Compound; Space group; Case; Theory; Remark; Magnetic moment [μB/atom]
monoclinic Cr3CoTe8; C2/m; -; r²SCAN; -; 0.66
Fe3Al; -; (10-10) film, about 9 Å thick ({10-10} on the underlying hexagonal axes), with Ru for the outermost Fe; MS-B86bl; -; 1.47
monoclinic MnGeO3 (manganese metagermanate); C2/c; -; EV93; not the ground state; 1.00
(110)-oriented tetragonal Fe3CoPt4 surface; P4/mmm; 9.5 Å film; WC; -; 1.60